Calculated properties

compound, space group, method, L* (CIELAB colour), a*, b*, C* (CIELAB color)
MgPd3H, "Pm-3m, No. 221", r²SCAN, 79, 0.00, 1, 1
Ti3Pd3GeSi2, "P-62m, No. 189", r²SCAN, 77, 1, 3, 4
Mn5Ga2Si, "I4/mmm, No. 139", r²SCAN, 78, -1, 0.00, 1
Zr2MnRu, "P4/mmm, No. 123", r²SCAN, 79, 3, 5, 6
SrRh6Ge3Si, "P-6m2, No. 187", r²SCAN, 78, 0.00, 5, 5
Y8As3PTe3, "R-3m, No. 166", r²SCAN+rVV10, 56, 6, -10, 12
Zr5SnSb3, "P6_3/mcm, No. 193", r²SCAN, 75, 2, 5, 5
Ti2TaCo3, "P4/mmm, No. 123", r²SCAN, 75, 1, -3, 3
Y4TeSe3, "P6_3/mmc, No. 194", r²SCAN+rVV10, 79, 6, 46, 46
Y2CoIn, "P4/mmm, No. 123", r²SCAN, 74, -1, -5, 5
Y2Zn2Ga, "Cmmm, No. 65", r²SCAN, 73, 1, -3, 4
IrPd4In5, P4/mmm, r²SCAN, 72, 5, 2, 5
CaNi4Ga8, "I4/mmm, No. 139", r²SCAN, 76, 2, -2, 3
W2Mn3Si, "P6_3/mmc, No. 194", r²SCAN, 80, 1, 4, 4
BaMgIn11, "C2/m, No. 12", r²SCAN, 93, 0.00, -1, 1
Ca2PdGe3, Fmmm, r²SCAN, 72, -4, 0.00, 4
Ca2Pt2Sn, "C2/c, No. 15", r²SCAN, 76, 0.00, 3, 3
BaCu5In2, "Immm, No. 71", r²SCAN, 87, 1, 13, 13
Ca5PtGe2, "I4/mcm, No. 140", r²SCAN, 71, -11, -7, 13
Rb2Mg5Pb3, I4/mmm, r²SCAN, 80, -3, 0.00, 3
SrPd6Ga4, "P-6m2, No. 187", r²SCAN, 78, 1, 2, 2
PdCuAl2, P4/mmm, r²SCAN, 79, -2, -2, 3
Nb6WIn, Pm-3, r²SCAN, 83, -1, 3, 3
CoAl3, "C2/m, No. 12", r²SCAN, 76, 1, -2, 3
V6IrAl, "Pm-3, No. 200", r²SCAN, 83, -1, 1, 1
Y4SnTeSe2, P2/m, r²SCAN+rVV10, 64, -1, -1, 1
Ti3Ga4, I4/mmm, r²SCAN, 76, -4, 2, 4
MgZrIr4Zn2, P4/mmm, r²SCAN, 79, -9, 5, 10
hafnium disilicide, "Fddd, No. 70", r²SCAN, 78, -1, 1, 2
BaCaSn3, "P4_2/mmc, No. 131", r²SCAN, 76, -1, 1, 2
Pt5Ag3, Amm2, r²SCAN, 85, 0.00, 5, 5
YAg5Al2, "Immm, No. 71", r²SCAN, 81, 4, 13, 14